Simulation summary

Formula, Space group, System, Method, Remark, Result
NbC, Fm-3m, "H_{i}, energetically preferred site, H with 1 neighboring C, referenced to H2 gas", RPBE on rescaled r2SCAN geometries, "not checked against measurements; the defect's cell may have distorted, which slightly raises its energy", solution energy (without zero-point energy) 2.08 eV; solution energy (with zero-point energy from r2SCAN) 2.23 eV
non-crystalline Si4O5N2, -, "one H2O molecule, min.-energy site, 1 cell, d(center–nearest atom) = 2.3 Å in pristine glass, min. contact d(H···O) = 1.82 Å", PBE0-D3(BJ) on r2SCAN+rVV10 geometries, "not checked against measurements; a learned potential made the glass; for the intact gas, which may also react with the glass", "solution energy (from the free gas, negative if bound) -0.58 eV"
one Li atom inserted into an a-C:H network containing 36% hydrogen, -, "+1 charge state, Fermi level at the middle of the gap, averaged over supercells using the most stable site in each", r2SCAN+rVV10 on r2SCAN geometries, not checked against measurements; the glass is a bond-switching model, solution energy (against bulk Li) -0.08 eV; solution energy (against a free Li atom) -1.70 eV
excess Ir atom in non-crystalline HfO2, -, "+2 charge state, Fermi level at the middle of the gap, averaged over supercells using the most stable site in each", DD-PBE0 on r2SCAN geometries, not checked against measurements; a learned potential made the glass; the glass settled further in some cells, solution energy (against a free Ir atom) -3.39 eV
NiAl, Pm-3m, "Sn_{Al}, rich limits from the elemental reference phases or the onset of spontaneous vacancy formation, neglecting secondary compound phases", PBEsol on r2SCAN geometries, not checked against measurements, "solution energy (Ni-rich, Sn from bulk Sn) 0.13 eV; solution energy (Al-rich, Sn from bulk Sn) 1.25 eV"
WN, Pm-3m, "F_{i}, energetically most favorable site, F from gaseous F2 dislodges N and takes its place, 4 W and 1 N around F, host N moved off regular sites", PBEsol on rescaled r2SCAN geometries, "not checked against measurements; the lowest interstitial has a host atom off its site, which may take a high barrier to reach; in the undisturbed crystal it would dissolve less, bind to vacancies much more strongly and perhaps move faster", solution energy (without zero-point energy) -0.72 eV; solution energy (with zero-point energy from r2SCAN) -0.69 eV
threefold-coordinated (sp²) amorphous BN, -, "one H2 molecule, min.-energy site, 1 cell, d(center–nearest atom) = 2.88 Å in pristine glass, min. contact d(H···N) = 2.68 Å", PBE0-D3(BJ) on r2SCAN+rVV10 geometries, "not checked against measurements; the glass is a bond-switching model; for the intact gas, which may also react with the glass", "solution energy (from the free gas, negative if bound) -0.14 eV"
an extra Ni atom in amorphous Al2O3, -, "charge +2, Fermi level at mid-gap, mean over cells' lowest sites", PBEsol on r2SCAN geometries, not checked against measurements; a learned potential made the glass; the glass settled further in some cells; this method may prefer other sites, solution energy (against bulk Ni) 2.27 eV; solution energy (against a free Ni atom) -3.19 eV
Nb2N, P-31m, "Co_{Nb}, rich limits from the elemental reference phases or the onset of spontaneous vacancy formation, neglecting secondary compound phases", RPBE on r2SCAN geometries, not checked against measurements, "solution energy (Nb-rich, Co from bulk Co) 2.28 eV; solution energy (N-rich, Co from bulk Co) 1.06 eV"
Pt, Fm-3m, "one nitrogen atom captured by a single vacancy, N neighboring 4 Pt, incl. vacancy formation, μ_N from NH3 with H2 as product", r2SCAN+rVV10 on rescaled r2SCAN geometries, "not checked against measurements; run without spin, though r2SCAN would give the crystal moments; a site further from the vacancy may bind it more", solution energy (without zero-point energy) 3.55 eV; solution energy (with zero-point energy from r2SCAN) 3.15 eV
HfN, Fm-3m, "Pt on N's site, rich limits set by the pure elements or spontaneous vacancies, ignoring other compounds", r2SCAN meta-GGA, not checked against measurements, "solution energy (Hf-rich, Pt from bulk Pt) 2.83 eV; solution energy (N-rich, Pt from bulk Pt) 3.71 eV"
an extra Cu atom in amorphous WO3, -, "charge +2, Fermi level at mid-gap, mean over cells' lowest sites", HSE06 on r2SCAN geometries, not checked against measurements; a learned potential made the glass; the glass settled further in some cells, solution energy (against a free Cu atom) -6.19 eV
cubic TiC, "Fm-3m, cubic", "Mn incorporated on the C sublattice, chemical potentials bounded by the elemental phases or spontaneous vacancy formation, competing compounds not considered", PBEsol on r2SCAN geometries, not checked against measurements, "solution energy (Ti-rich, Mn from bulk Mn) 4.48 eV; solution energy (C-rich, Mn from bulk Mn) 5.15 eV"
an extra Cu atom in amorphous Y2Si2O7, -, "charge -1, Fermi level at mid-gap, mean over cells' lowest sites", r2SCAN meta-GGA, not checked against measurements; a learned potential made the glass; the glass settled further in some cells, solution energy (against bulk Cu) 3.27 eV; solution energy (against a free Cu atom) -0.63 eV
H-free amorphous silicon oxycarbide with 9 at.% C (Si42C10O64 model), -, "one HF molecule, min.-energy site, 1 cell, d(center–nearest atom) = 2.59 Å in pristine glass, min. contact d(H···O) = 1.68 Å", r2SCAN+rVV10, "not checked against measurements; the glass is a bond-switching model; for the intact gas, which may also react with the glass", "solution energy (from the free gas, negative if bound) -0.56 eV; zero-point correction to the solution energy 0.07 eV"
organosilicate glass (SiCOH) with one methyl group to three Si (modelled as Si30C10O55H30), -, "one NO molecule, at one cell's lowest site, centred 2.65 Å from the nearest atom of the undisturbed glass, closest contact O to H 2.68 Å", rev-vdW-DF2 on r2SCAN+rVV10 geometries, not checked against measurements; the glass is a bond-switching model; the search can miss sites where the gas takes an electron or reacts, "solution energy (from the free gas, negative if bound) -0.27 eV"